First-principles data

Q: What does DFT (r2SCAN) give for LuAu2In (Fm-3m)?
A: The density ρ is 14.05 g/cm³, the energy relative to the most stable decomposition products is 10 meV/atom, the cohesive energy (E_coh) is 4.12 eV atom⁻¹ and the total DOS at the Fermi energy is 0.39 per eV per atom.

Task: estimate the r²SCAN+rVV10 result for Nb₇B₄C₄ (Immm).
Answer: density ρ 7.55 g/cm³, energy relative to the most stable decomposition products -23 meV/atom, cohesive energy (E_coh) 7.68 eV atom⁻¹ and total DOS at the Fermi energy 0.19 per eV per atom

Q: What does DFT (r2SCAN) give for niobium vanadium oxide (NbVO₅) (Cmcm)?
A: The density ρ is 3.17 g/cm³, the energy relative to the most stable decomposition products is -36 meV/atom and the cohesive energy (E_coh) is 6.33 eV atom⁻¹.

Q: What does r²SCAN+rVV10 give for NaCl-type barium monoselenide?
A: The density ρ is 4.97 g/cm³, the energy relative to the most stable decomposition products is -339 meV/atom and the cohesive energy (E_coh) is 4.85 eV atom⁻¹.
Experimentally, BaSe (Fm-3m) has a density of 5.02 g/cm³ (B1) and a cohesive energy of 191 kcal/mol (298 K).

Task: estimate the DFT (r2SCAN) result for beta-strontium carbodiimide (R3̄m).
Answer: density ρ 3.08 g/cm³, energy relative to the most stable decomposition products -415 meV/atom and cohesive energy (E_coh) 5.73 eV atom⁻¹

Q: What does r²SCAN+rVV10 give for Rb2(NO2)Br (Cm)?
A: The density ρ is 3.07 g/cm³, the energy relative to the most stable decomposition products is 32 meV/atom and the cohesive energy (E_coh) is 3.59 eV atom⁻¹.

Q: What does DFT (r2SCAN) give for the La-Lu-Mg compound LaLuMg₂ (Fm3̄m)?
A: The density ρ is 5.27 g/cm³, the energy relative to the most stable decomposition products is 30 meV/atom, the cohesive energy (E_coh) is 3.00 eV atom⁻¹ and the total DOS at the Fermi energy is 1.04 per eV per atom.

Q: What does DFT (r2SCAN) give for LiPdGaGe (Pbam)?
A: The density ρ is 6.71 g/cm³, the energy relative to the most stable decomposition products is 72 meV/atom, the cohesive energy (E_coh) is 3.52 eV atom⁻¹ and the total DOS at the Fermi energy is 0.28 per eV per atom.

Q: What does r²SCAN+rVV10 give for Y₂O₂IBr (P4mm)?
A: The density ρ is 5.27 g/cm³, the energy relative to the most stable decomposition products is 5 meV/atom and the cohesive energy (E_coh) is 6.04 eV atom⁻¹.

Task: estimate the r²SCAN+rVV10 result for Zn₂AlSbTe₂ (Imm2).
Answer: density ρ 5.19 g/cm³, energy relative to the most stable decomposition products 17 meV/atom and cohesive energy (E_coh) 2.90 eV atom⁻¹

Task: estimate the DFT (r2SCAN) result for the Sr-In compound SrIn₆ (R3̄m).
Answer: density ρ 6.44 g/cm³, cohesive energy (E_coh) 2.60 eV atom⁻¹ and total DOS at the Fermi energy 0.423 per eV per atom

Q: What does DFT (r2SCAN) give for NiPS (Pmn21)?
A: The density ρ is 4.63 g/cm³, the cohesive energy (E_coh) is 4.09 eV atom⁻¹ and the total DOS at the Fermi energy is 0.491 per eV per atom.

Task: estimate the r²SCAN+rVV10 result for RbKCeTeO₆ (F4̄3m).
Answer: density ρ 5.59 g/cm³, energy relative to the most stable decomposition products -20 meV/atom and cohesive energy (E_coh) 4.86 eV atom⁻¹

Q: What does r²SCAN+rVV10 give for KI (Pm-3m)?
A: The density ρ is 3.62 g/cm³, the energy relative to the most stable decomposition products is 41 meV/atom and the cohesive energy (E_coh) is 2.84 eV atom⁻¹.
In experiments on KI (B1, Fm-3m), the density is 3.13 g/cm³. In experiments on KI (Fm-3m), the cohesive energy is 527 kJ/mol (heats of formation).

Task: estimate the DFT (r2SCAN) result for barium bismuth tin oxide (Ba₂BiSnO₆) (Fm3̄m).
Answer: density ρ 7.52 g/cm³, energy relative to the most stable decomposition products 30 meV/atom, cohesive energy (E_coh) 4.87 eV atom⁻¹ and total DOS at the Fermi energy 0.11 per eV per atom

Q: What does r²SCAN+rVV10 give for hafnium chloride (Hf₃Cl₁₀) (C2/m)?
A: The density ρ is 3.77 g/cm³, the energy relative to the most stable decomposition products is 71 meV/atom and the cohesive energy (E_coh) is 4.58 eV atom⁻¹.

Q: What does r²SCAN+rVV10 give for cesium manganese gold arsenide (Cs₂MnAuAs) (P4/nmm)?
A: The density ρ is 5.30 g/cm³, the energy relative to the most stable decomposition products is 81 meV/atom, the cohesive energy (E_coh) is 2.84 eV atom⁻¹ and the total DOS at the Fermi energy is 0.55 per eV per atom.

Task: estimate the r²SCAN+rVV10 result for lithium tetrachlorogallate (I4̄).
Answer: density ρ 2.43 g/cm³, energy relative to the most stable decomposition products 6 meV/atom and cohesive energy (E_coh) 3.31 eV atom⁻¹

Q: What does r²SCAN+rVV10 give for K₂MgBr₂Cl₂ (I4/mmm)?
A: The density ρ is 2.80 g/cm³, the energy relative to the most stable decomposition products is -3 meV/atom and the cohesive energy (E_coh) is 3.42 eV atom⁻¹.

Q: What does DFT (r2SCAN) give for sodium zinc oxide (Na₂Zn₂O₃) (P2₁/c)?
A: The density ρ is 4.20 g/cm³, the energy relative to the most stable decomposition products is 6 meV/atom and the cohesive energy (E_coh) is 3.52 eV atom⁻¹.

Q: What does DFT (r2SCAN) give for BaSrGeO₄ (Pnma)?
A: The density ρ is 5.46 g/cm³, the energy relative to the most stable decomposition products is 6 meV/atom and the cohesive energy (E_coh) is 5.46 eV atom⁻¹.

Q: What does r²SCAN+rVV10 give for Na3NdBi4 (P4/mmm)?
A: The density ρ is 7.57 g/cm³ and the total DOS at the Fermi energy is 0.313 per eV per atom.

Q: What does r²SCAN+rVV10 give for SrSnGeSe₄ (Ama2)?
A: The density ρ is 5.07 g/cm³, the energy relative to the most stable decomposition products is 16 meV/atom and the cohesive energy (E_coh) is 3.85 eV atom⁻¹.

Q: What does DFT (r2SCAN) give for the Na-Hg compound NaHg (Cmcm)?
A: The density ρ is 7.45 g/cm³, the energy relative to the most stable decomposition products is -26 meV/atom and the total DOS at the Fermi energy is 0.37 per eV per atom.